Simulation summary

| Formula | Case | Theory | Remark | 0 K thermochemical limit for the reaction [eV] |
|---|---|---|---|---|
| gas-phase dissociative electron attachment e⁻ + GeMe3(SiCl3) → GeMe2(SiCl3)⁻ + CH3 | - | B2GP-PLYP-D3(BJ)//ωB97X-D3(BJ) | not checked against measurements | 0.97 |
| the gas-phase dissociative electron attachment e⁻ + TaOCl2 → TaOCl⁻ + Cl | - | ωB97M-V//ωB97X-D3(BJ) | not checked against measurements | 3.36 |
| gas-phase dissociative ionization e⁻ + Fe(CO)4(CNMe) → Fe(CO)4⁺ + CNMe + 2 e⁻ | CNMe: methyl isocyanide | PBE0-D3(BJ)//ωB97X-D3(BJ) | the double hybrid and the other functionals disagree; a ground state's spin is unsure | 9.09 |
| gas-phase dipolar dissociation e⁻ + IBr → I⁺ + Br⁻ + e⁻ | - | CCSD(T)//ωB97X-D3(BJ) | not checked against measurements | 8.67 |
| polar dissociation of an isolated VOF molecule to VO⁺ and F⁻ by electron impact | - | r²SCAN-D4//ωB97X-D3(BJ) | not checked against measurements | 9.86 |
| gas-phase dissociative electron attachment e⁻ + InH3(NHMe2) → InH2(NHMe2) + H⁻ | - | B2GP-PLYP-D3(BJ)//ωB97X-D3(BJ) | not checked against measurements | 2.60 |
| the gas-phase dissociative ionization e⁻ + CHBrI2 → CHBrI⁺ + I + 2 e⁻ | - | r²SCAN-D4//ωB97X-D3(BJ) | - | 9.67 |
| gas-phase dissociative ionization e⁻ + AlMe(NiPr2) → AlMe + NiPr2⁺ (rearranged) + 2 e⁻ | - | ωB97M-V//ωB97X-D3(BJ) | not checked against measurements | 7.24 |
| gas-phase dissociative ionization e⁻ + TaCl4(NHtBu) → TaCl4 + NHtBu⁺ (rearranged) + 2 e⁻ | - | PBE0-D3(BJ)//ωB97X-D3(BJ) | not checked against measurements | 8.34 |
| the gas-phase dissociative ionization e⁻ + SiMeF3 → SiF3⁺ + CH3 + 2 e⁻ | - | PBE0-D3(BJ)//ωB97X-D3(BJ) | not checked against measurements | 13.46 |
| the gas-phase dissociative ionization e⁻ + CoBr(CO) → Co(CO) + Br⁺ + 2 e⁻ | - | ωB97M-V//ωB97X-D3(BJ) | not checked against measurements; spin-contaminated | 15.80 |
| gas-phase ion-pair formation e⁻ + Ga(MeCp)Me2 → Ga(MeCp)Me⁺ + CH3⁻ + e⁻ | - | ωB97M-V//ωB97X-D3(BJ) | not checked against measurements | 8.28 |
| gas-phase dissociative ionization e⁻ + Hf(OMe) → Hf + OCH3⁺ (rearranged) + 2 e⁻ | - | ωB97M-V//ωB97X-D3(BJ) | not checked against measurements; an atom's spin-orbit lowering may be too small | 12.32 |
| the gas-phase dissociative ionization e⁻ + BeI2 → BeI + I⁺ + 2 e⁻ | - | CCSD(T)//ωB97X-D3(BJ) | not checked against measurements | 14.22 |
| the gas-phase dissociative electron attachment e⁻ + InCl3(AsH3) → InCl2(AsH3)⁻ + Cl | - | CCSD(T)//ωB97X-D3(BJ) | not checked against measurements | 0.73 |
| dissociative (e,2e) reaction of gas-phase CHFCl leading to neutral CHF and the Cl⁺ ion | - | CCSD(T)//ωB97X-D3(BJ) | not checked against measurements | 16.26 |
| the gas-phase dissociative electron attachment e⁻ + Mo(MeCp)(CO)2(NO) → Mo(MeCp)(CO)2 + NO⁻ | - | ωB97M-V//ωB97X-D3(BJ) | not checked against measurements | 2.98 |
| the gas-phase dissociative ionization e⁻ + ZnMe(CF3) → ZnMe⁺ + CF3 + 2 e⁻ | - | B2GP-PLYP-D3(BJ)//ωB97X-D3(BJ) | not checked against measurements | 10.38 |
| the gas-phase ion-pair formation e⁻ + Zr(OMe)4(NH3) → Zr(OMe)3(NH3)⁺ + OCH3⁻ + e⁻ | - | r²SCAN-D4//ωB97X-D3(BJ) | not checked against measurements | 7.54 |
| gas-phase dissociative electron attachment e⁻ + WO2H(OiPr) → WO2(OiPr)⁻ + H | - | B2GP-PLYP-D3(BJ)//ωB97X-D3(BJ) | not checked against measurements | 1.50 |
| dissociative (e,2e) reaction of gas-phase LaCl3 leading to neutral LaCl2 and the Cl⁺ ion | - | PBE0-D3(BJ)//ωB97X-D3(BJ) | not checked against measurements | 18.20 |
| gas-phase ion-pair formation e⁻ + GaEt2Cl → GaEtCl⁻ + C2H5⁺ + e⁻ | - | CCSD(T)//ωB97X-D3(BJ) | not checked against measurements | 9.20 |
| gas-phase ion-pair formation e⁻ + W(CO)5(CNMe) → W(CO)4(CNMe)⁻ + CO⁺ + e⁻ | CNMe: methyl isocyanide | ωB97M-V//ωB97X-D3(BJ) | not checked against measurements | 14.51 |
| gas-phase ion-pair formation e⁻ + Si2H5(NiPr2) → SiH3SiHN(CH(CH3)2)2⁺ + H⁻ + e⁻ | parent molecule: (diisopropylamino)disilane | B2GP-PLYP-D3(BJ)//ωB97X-D3(BJ) | not checked against measurements | 8.73 |
| gas-phase ion-pair formation e⁻ + MoMeF4 → MoMeF3⁺ + F⁻ + e⁻ | - | CCSD(T)//ωB97X-D3(BJ) | not checked against measurements | 9.58 |
| polar dissociation of an isolated TiHF2 molecule to TiHF⁺ and F⁻ by electron impact | - | PBE0-D3(BJ)//ωB97X-D3(BJ) | not checked against measurements | 10.67 |
| the gas-phase dissociative ionization e⁻ + Ru(dmbd)(CO)3 → Ru(CO)3 + dmbd⁺ + 2 e⁻ | dmbd: 2,3-dimethylbutadiene | r²SCAN-D4//ωB97X-D3(BJ) | not checked against measurements | 11.00 |
| gas-phase ion-pair formation e⁻ + GaBr3(py) → GaBr2(py)⁺ + Br⁻ + e⁻ | py: pyridine | B2GP-PLYP-D3(BJ)//ωB97X-D3(BJ) | not checked against measurements | 6.54 |
| dissociative electron capture by gaseous HfF3Cl to give HfF3⁻ and atomic chlorine | - | CCSD(T)//ωB97X-D3(BJ) | not checked against measurements | 3.96 |
| the gas-phase dissociative ionization e⁻ + AsH2(SH) → AsH2⁺ + SH + 2 e⁻ | - | CCSD(T)//ωB97X-D3(BJ) | not checked against measurements | 11.85 |
| the gas-phase dissociative ionization e⁻ + PbH2 → PbH⁺ + H + 2 e⁻ | - | r²SCAN-D4//ωB97X-D3(BJ) | not checked against measurements | 9.51 |
| dissociative (e,2e) reaction of gas-phase GaClI leading to neutral GaI and the Cl⁺ ion | - | PBE0-D3(BJ)//ωB97X-D3(BJ) | not checked against measurements | 15.25 |